Computed values

* 4H-SiC (space group #186), nearest-neighbor Cl_{C}–C_{Si} pair, 4H polytype, charge +2, spin 1/2, on the hexagonal site of Si and the quasi-cubic site of C, about Cs symmetry: HSE06 hybrid DFT total spin population on the C atoms 0.70 electrons, total spin population on the Cl atoms 0.02 electrons, total spin population on the Si atoms 0.28 electrons
* C (space group #227), point defect Li_{C}, charge +1, spin 1, about C3v symmetry: PBEsol on HSE06 geometries (remark: may be spin-contaminated) total spin population on the C atoms 1.82 electrons, total spin population on the Li atoms 0.18 electrons